We ran r2SCAN+rVV10 on a bilayer of MoSSe (S-Mo-Se from the bottom) on MoSSe (Se-Mo-S from the bottom) sliding from AbA BcB to AbA CaC stacking (at -2% biaxial strain, sites lettered from the bottom, anions in capitals) (remark: not checked against measurements) and found that its sliding barrier per area is 1.689 meV/Å², its peak interlayer shear stress is 466 MPa, its 2D elastic constant C11 of one layer is 152.8 N/m and its 2D elastic constant C12 of one layer is 35.0 N/m.